We ran DFT-r2SCAN on Pb2IrO4 [P42/mbc] and found that its ΔEf is -1.1 eV/atom.